| crystal | system | functional | remark | F 1s binding energy (referenced to the vacuum level of the adsorbate-free surface, calibrated to one measured line) [eV] |
|---|---|---|---|---|
| fluorinated monoclinic HfO2(-111) surface (18.3 F/nm²) | surface F atom (bonded to 2 Hf; 0.2 Å below the adsorbate-free surface's top heavy atom) beside intact adsorbed ZrCp(NMe2)3, θ = 0.76 nm⁻² | PBEsol ΔSCF on r2SCAN+rVV10 geometries | its lab check passed, but had no case like this; the surface is metastable, as it has a lower form; partly dissociated, with a bond stretched by over 18%; a bond of the surface opens | 692.39 |